We ran BLYP on Ag$_3$AsSe$_4$ [P$\bar{4}$3m] (-2.4% biaxial strain in the (111) plane, other dimensions held) and found that its strain energy E$_s$ is 8.325 meV per atom and its ⟨σ$_∥$⟩ (tension positive) is -2.158 GPa.
When MoSiGe [P3$_2$12] (+1.5% biaxial strain in the (0001) plane, other dimensions held) is calculated with DFT (r2SCAN), the strain energy E$_s$ is 8.425 meV per atom and the ⟨σ$_∥$⟩ (tension positive) is 6.096 GPa.